Computed values

Compound	Symmetry	Case	Functional	Remark	Result
a free-standing (0001) film of 6 cation layers cut from hexagonal (P-3m1) La2O3	-	indexed on a 3.9 × 3.9 × 6.1 Å cell, 2×2 cell, bare, doped with 1 Y for La per 53 Å² cell, dopants in the middle layers	r²SCAN+rVV10	not checked against measurements	effective coordination number averaged over Y sites 5.8; average length of the bonds formed by yttrium 2.342 angstrom; mean Bader charge q_B of yttrium 2.20 e; mean change in the vectors of bonds distant from the dopant sites 0.03 angstrom
ordered Hf₀.₅Zr₀.₅O₂	Pc, no. 7	complex of a N atom occupying an O lattice site and a Sr atom occupying a Hf lattice site (N(O)–Sr(Hf)), polar orthorhombic phase, Hf and Zr in alternate (001) planes, charge 0, spin 1/2, on the O site with 2 Hf and 1 Zr at a mean 2.11 Å, about C1 symmetry, nucleus: O with 2 Zr at 2.06 to 2.18 Å and 1 Hf at 2.13 Å, 2.68 Å from the atom with the most spin	PBEsol on HSE06 geometries	-	Fermi contact hyperfine coupling a_iso of ¹⁷O -9.45 MHz; anisotropic part b of the ¹⁷O hyperfine interaction (A∥ = a_iso + 2b) -5.92 MHz; C_Q(¹⁷O) 2.02 MHz; atomic spin population (Voronoi partitioning) 0.037 electrons
Si(110):H (1 H per top Si)	-	etch step (*Si)(*SiH)SiH2 → the surface without it + SiH2(g) (SiH2 leaving; once the site has reacted with 1 H2), A_cell = 1.25 nm²	r²SCAN+rVV10	its k-points omit Γ, so the gap may be too wide	slab valence band maximum (VBM) including surface states, relative to vacuum, before reaction -5.32 eV; pre-reaction lowest unoccupied energy level of the slab with respect to vacuum -3.25 eV; vacuum-referenced energy of the slab's highest occupied state after reaction and desorption of any volatile product -5.33 eV; vacuum-aligned lowest unoccupied level of the product slab, free of gaseous products -3.47 eV
InAlP2	P-4m2	interstitial Pd	r²SCAN with HSE06 band edges	a lower state may be missing; a further charge may be stable	upper limit of the stable charge-state range 1 e; lowest stable defect charge state 0.00 e
zinc-blende GaAs	F-43m	Ga on As's site next to Mg on Ga's site, charge +3, atom: As with 4 Ga at 2.49 to 2.53 Å and 1 Mg at 2.74 Å, 2.7 Å from the defect	r²SCAN	-	net Bader charge on As in the ground state -0.85 e; shift in the QTAIM atomic charge of As from its value in the defect-free crystal -0.18 e
reaction Ti(N(CH3)2)3(Cp)* → Ti(CH3NCH2)(N(CH3)2)2(Cp)* + H* on Si-terminated C54-TiSi2(111) precovered with 3.3 N(CH3)2 per nm²	-	slab cell with a surface area of 1.82 nm²	RPBE//rev-vdW-DF2	the surface itself rearranges	apparent activation energy relative to the gas-phase reactant 2.15 eV
ferroelectric Pca2_1 HfO₂(001) film sandwiched between W(110) electrodes under short-circuit conditions	-	8 cation planes thick, bcc W strained to fit the film, abrupt single-domain model, polarization counted from cubic fluorite, with 1/2 N added for each outermost cation at its top interface, polarized toward the top interface	PBEsol with a finer k-mesh on r²SCAN+rVV10 geometries	the same calculation in HSE06 missed its lab check	n-type Schottky barrier with polarisation pointing away from the interface 1.55 eV; electron barrier height for polarization directed toward the interface 1.72 eV; Φ_p (P pointing away from the interface) 2.85 eV; hole barrier Φ_h at the interface with positive bound polarization charge 2.68 eV
amorphous In-Ga-O with In:Ga = 1:5	-	O atom (bonded to 3 Ga; 3.65 Å from the defect) at an O vacancy holding one H (charge -1; as H on metal; the missing O was bonded to 3 Ga; nearest metals Ga at 1.7 Å, Ga at 1.8 Å, Ga at 2.2 Å, In at 3.2 Å and Ga at 3.4 Å)	r²SCAN	such values missed their lab check; a learned potential made the glass; metals trap two of the electrons, and in HSE06 such forms are almost never as stable as charge +1	¹⁷O C_Q 5.02 MHz; quadrupolar asymmetry 0.66
bilayer of MoSiGeN4 (N-Si-N-Mo-N-Ge-N from the bottom) on MoSiGeN4 (N-Ge-N-Mo-N-Si-N from the bottom) sliding from AbBcBbA BcCaCcB to AbBcBbA CaAbAaC stacking	-	sites labeled bottom to top, uppercase for anions and lowercase for cations	HSE06-D3(BJ) on r²SCAN+rVV10 geometries	not checked against measurements	electrostatic potential step change (top − bottom, in vacuum) -317.6 mV; out-of-plane 2D switchable polarisation (magnitude of ΔP_z/2) 1.406 pC/m
an extra Pd atom in amorphous Hf41Si11N48	-	relaxed from the largest voids, mean over sites	RPBE on r²SCAN geometries	not checked against measurements; a learned potential made the glass	insertion energy relative to bulk Pd -0.36 eV
ZrSi₂	Cmcm, no. 63	C49 phase (c < a < b setting), uniaxial tension along [010], lateral stresses relaxed	r²SCAN	-	transverse strain ε_⊥ orthogonal to [100] and the load under an applied tensile strain of 15% -2.5 %; transverse strain ε_⊥ orthogonal to [100] and the load under an applied tensile strain of 17.5% -3.1 %; transverse strain ε_⊥ orthogonal to [100] and the load under an applied tensile strain of 20% -3.8 %; transverse strain ε_⊥ orthogonal to [100] and the load under an applied tensile strain of 22.5% -4.5 %
amorphous Ga-Zn-O with Ga:Zn = 2:1	-	O atom (bonded to 3 Ga; 3.43 Å from the defect) at an O vacancy holding one H (charge +1; as H on metal; the missing O was bonded to 2 Ga and 2 Zn; nearest metals Zn at 1.9 Å, Ga at 1.9 Å, Zn at 2.4 Å, Ga at 2.4 Å and Zn at 3.4 Å)	LAK on r²SCAN geometries	such values missed their lab check; a learned potential made the glass	¹⁷O C_Q 3.97 MHz
Ge-doped InAlP₂ (P-4m2, 1.4×10²¹ cm⁻³, 12.5% of In sites substituted)	-	non-SOC calculation, ordered alloy host at its undoped r2SCAN lattice constants, periodic neutral impurity array	LAK on r²SCAN geometries	not checked against measurements	magnetic moment per impurity atom 0.94 μB; magnetic moment of the germanium atom 0.18 μB; moment carried by the atoms neighbouring germanium 0.28 μB
C	Fd3̄m, no. 227	complex of B at a substitutional site and O at a substitutional site (B(C)–O(C)), defect charge -2, C1 point symmetry	HSE06 at r²SCAN's lattice	-	bond length r(O–C) in the defect centre 1.339 angstrom; bond length r(B–O) in the defect centre 1.441 angstrom
amorphous In-Ga-O with In:Ga = 3:1	-	O atom (neighbours Ga at 1.96 Å (which has 4 O), In at 2.07 Å (5 O), In at 2.08 Å (5 O); 3.62 Å from the defect) at interstitial H (charge -1; as H on metal; nearest metals Ga at 1.7 Å, In at 2.3 Å, Ga at 2.9 Å, Ga at 3.2 Å and In at 3.3 Å)	LAK ΔSCF on r²SCAN geometries	not checked against measurements; a learned potential made the glass; usually not the lowest form at this charge; without the cell's charged background, about 0.2 eV higher per unit of positive charge	E_B(O 1s) − ⟨E_B(O 1s, defect-free film)⟩ -0.60 eV
amorphous InGaZnO₄ surface with 6.9 OH groups per nm²	-	band of the symmetric Si-Cl stretch of Cl bonded to Si (the 2nd highest in wavenumber of 3 such; one mode per cell) at the reacting site before the step O-Si(SiCl3)Cl2* + H2O → O-Si(SiCl3)Cl(OH)* + HCl (earlier: Si2Cl6 binds at O-H and loses Cl as HCl; SiCl3 = trichlorosilyl), 1.2 nm² per periodic cell	rev-vdW-DF2	such values missed their lab check in r2SCAN+rVV10; one small patch, and a learned potential made the glass	harmonic frequency 437 cm⁻¹